Zr2PdZn2 [P4/mbm], neutral H interstitial, 30-atom cell, from the pure elements by DFT (r2SCAN) -> energy of formation -0.6 eV